Computed values

With PBEsol, we obtain for Al substituting for Ni in YNi3Cu2 (P6/mmm) (1 in 18) a cell length a of 4.901 Å, a c lattice constant of 3.920 Å, a ⟨dNN⟩ (dopant site, 8-fold coordination) of 2.437 Å and a relative change in mean atomic volume of 0.904 %.